DFT results

Formula; Symmetry; Case; Theory; Result
NaNiO2(010) surface; P2_1/c, No. 14; slab thickness = 13.5 Å; r²SCAN+rVV10; ionization potential 4.19 eV
CsErS2(11-20) surface; R-3m, No. 166; slab thickness = 8.1 Å; DFT-PBEsol; "average nearest-neighbour interatomic distance 2.809 Å; slab thickness d between the centres of the outermost atoms 6.829 Å; minimum nearest-neighbour distance 2.555 Å"